Computed values

transition-state theory with Eckart tunneling on r2SCAN-D4//ωB97X-D3(BJ) gives the vapor-phase conversion of MoF6 and Al(CH3)2Cl into MoClF5 and Al(CH3)2F by exchange of ligands (remark: not checked against measurements) a log10 rate constant (cm3 molecule-1 s-1, 100 °C, high-P limit) of -16.4, a log10 rate constant (cm3 molecule-1 s-1, 200 °C, high-P limit) of -16.0, a log10 rate constant (cm3 molecule-1 s-1, 300 °C, high-P limit) of -15.7 and a log10 rate constant (cm3 molecule-1 s-1, 400 °C, high-P limit) of -15.5. transition-state theory with Eckart tunneling on PBE0-D3(BJ)//ωB97X-D3(BJ) predicts that the gas-phase reaction RuCp2 + Si(OH)4 → Ru(OSi(OH)3)Cp + CpH (second reactant: a molecular model of a silanol, in a model with no Si-H; surface modeled: silica) (remark: not checked against measurements) has a log10 rate constant (cm3 molecule-1 s-1, 100 °C, high-P limit) of -40.8, a log10 rate constant (cm3 molecule-1 s-1, 200 °C, high-P limit) of -34.5, a log10 rate constant (cm3 molecule-1 s-1, 300 °C, high-P limit) of -31.0 and a log10 rate constant (cm3 molecule-1 s-1, 400 °C, high-P limit) of -28.5. transition-state theory with Eckart tunneling on ωB97M-V//ωB97X-D3(BJ) gives the gas-phase abstraction InCl3 + H → InCl2 + HCl (remark: overstated, as the saddle lies below the reactants) a log10 rate constant (cm3 molecule-1 s-1, 100 °C, high-P limit) of -11.2, a log10 rate constant (cm3 molecule-1 s-1, 200 °C, high-P limit) of -11.0, a log10 rate constant (cm3 molecule-1 s-1, 300 °C, high-P limit) of -10.8 and a log10 rate constant (cm3 molecule-1 s-1, 400 °C, high-P limit) of -10.7. transition-state theory with Eckart tunneling on ωB97M-V//ωB97X-D3(BJ) predicts that the gas-phase insertion Pt(MeCp)(CH3)3 + SiH2 → Pt(SiH2CH3)(MeCp)(CH3)2 (remark: this method missed its lab check on rates; a lower saddle may exist; may be far slower at low pressure) has a log10 rate constant (cm3 molecule-1 s-1, 100 °C, high-P limit) of -17.5, a log10 rate constant (cm3 molecule-1 s-1, 200 °C, high-P limit) of -16.9, a log10 rate constant (cm3 molecule-1 s-1, 300 °C, high-P limit) of -16.5 and a log10 rate constant (cm3 molecule-1 s-1, 400 °C, high-P limit) of -16.2. transition-state theory with Eckart tunneling on PW6B95-D3(BJ)//ωB97X-D3(BJ) gives the MoOF3 + SiCl3F abstraction channel of the gas-phase MoOF4 + SiCl3 reaction (remark: not checked against measurements; part of the path wasn't followed, so the barrier may be higher; overstated, as the saddle lies below the reactants) a log10 rate constant (cm3 molecule-1 s-1, 100 °C, high-P limit) of -11.7, a log10 rate constant (cm3 molecule-1 s-1, 200 °C, high-P limit) of -12.4, a log10 rate constant (cm3 molecule-1 s-1, 300 °C, high-P limit) of -12.8 and a log10 rate constant (cm3 molecule-1 s-1, 400 °C, high-P limit) of -13.1. transition-state theory with Eckart tunneling on r2SCAN-D4//ωB97X-D3(BJ) predicts that the gas-phase reaction MoH2Cp2 + B(OH)(OSiH3)2 → MoH(OB(OSiH3)2)Cp2 + H2 (second reactant: a molecular model of boron's hydroxyl; surface modeled: silica) (remark: not checked against measurements) has a log10 rate constant (cm3 molecule-1 s-1, 100 °C, high-P limit) of -37.7, a log10 rate constant (cm3 molecule-1 s-1, 200 °C, high-P limit) of -32.9, a log10 rate constant (cm3 molecule-1 s-1, 300 °C, high-P limit) of -29.8 and a log10 rate constant (cm3 molecule-1 s-1, 400 °C, high-P limit) of -27.5. transition-state theory with Eckart tunneling on CCSD(T)//ωB97X-D3(BJ) gives the homogeneous gas reaction RuO4 + H2 → RuO2(OH)2 (addition route) (remark: not checked against measurements; may be far slower at low pressure; its basis overbinds saddles with such heavy atoms, so the barrier is probably too low) a log10 rate constant (cm3 molecule-1 s-1, 100 °C, high-P limit) of -20.3, a log10 rate constant (cm3 molecule-1 s-1, 200 °C, high-P limit) of -18.5, a log10 rate constant (cm3 molecule-1 s-1, 300 °C, high-P limit) of -17.3 and a log10 rate constant (cm3 molecule-1 s-1, 400 °C, high-P limit) of -16.4. transition-state theory with Eckart tunneling on PW6B95-D3(BJ)//ωB97X-D3(BJ) (ωB97X-V for some structures) gives the vapor-phase conversion of MoCl5 and SiH2Cl2 into MoHCl4 and SiHCl3 by exchange of ligands (remark: not checked against measurements) a log10 rate constant (cm3 molecule-1 s-1, 100 °C, high-P limit) of -21.0, a log10 rate constant (cm3 molecule-1 s-1, 200 °C, high-P limit) of -19.8, a log10 rate constant (cm3 molecule-1 s-1, 300 °C, high-P limit) of -19.0 and a log10 rate constant (cm3 molecule-1 s-1, 400 °C, high-P limit) of -18.5.